Within r²SCAN, a (100) slab of Zn32O16TeSe15 (I-4) is found to have an E_surf of 1.39 J/m². A (100) slab of BaAg3Zn2 (Cmcm) was studied in r²SCAN+rVV10, where its E_surf equals 0.90 J/m². A (011) slab of CaTi2N3 (Immm) was studied in r²SCAN, where its E_surf equals 1.49 J/m². Within r²SCAN+rVV10, a (102) slab of BeIn2Se4 (I-42m) is found to have an E_surf of 0.60 J/m². A (120) slab of BaCdGeTe4 (Ama2) was studied in r²SCAN (remark: perhaps lowered by a distortion), where its E_surf equals 0.34 J/m². A (010) slab of Cu2SiSeS2 (Imm2) was studied in r²SCAN, where its E_surf equals 0.38 J/m². A (011) slab of Zr54Os17 (Immm) was studied in r²SCAN, where its E_surf equals 1.97 J/m². Within r²SCAN, a (010) slab of CsDyZnO3 (Cmcm) is found to have an E_surf of 0.33 J/m². A (100) slab of elpasolite Cs2LiLuCl6 was studied in r²SCAN, where its E_surf equals 0.24 J/m². A (01-15) slab of Ni2Ga3Ge (R3m) (no spin) was studied in r²SCAN, where its E_surf equals 1.28 J/m². Within r²SCAN+rVV10, the (100) surface of Mg2CdZnS4 (Pmn21) is found to have an E_surf of 0.67 J/m². A (12-32) slab of Sr3Ta4O12F2 (R-3m) was studied in r²SCAN (remark: perhaps lowered by a distortion), where its E_surf equals 1.18 J/m². Within r²SCAN, a (10-11) slab of La8Ti8Sb7PO48 (P312) is found to have an E_surf of 0.92 J/m². A (10-1) slab of CsI4 (P21/c) was studied in r²SCAN+rVV10, where its E_surf equals 0.20 J/m². Within r²SCAN+U+rVV10, a (100) slab of spinel CoGa2O4 is found to have an E_surf of 1.61 J/m². A (11-20) slab of Ca2YSbO6 (R-3) was studied in r²SCAN, where its E_surf equals 1.28 J/m². A (10-10) slab of 10H-SiC (P3m1) was studied in r²SCAN+rVV10 (remark: may be polar), where its E_surf equals 3.69 J/m². When SiC (hexagonal, P63mc) is measured, the mean surface energy is 3 J/m². Within r²SCAN, a (0001) slab of Hf5Ge3 (P63/mcm) (another cut) is found to have an E_surf of 1.90 J/m². A (10-1) slab of double perovskite Sr2YbNbO6 was studied in r²SCAN+rVV10, where its E_surf equals 1.41 J/m². Within LDA, a (11-23) slab of AlSbO3 (R3m) is found to have an E_surf of 1.19 J/m². The (100) surface of InGa7Sb8 (F-43m) was studied in r²SCAN+rVV10, where its E_surf equals 0.81 J/m². The (001) surface of Ca3Ti2O7 (Cmc21) was studied in r²SCAN, where its E_surf equals 1.14 J/m². Within r²SCAN, a (310) slab of Tl2PbZrSe4 (C2/c) is found to have an E_surf of 0.26 J/m². Within r²SCAN, a (0001) slab of α-Al4SiC4 is found to have an E_surf of 1.14 J/m².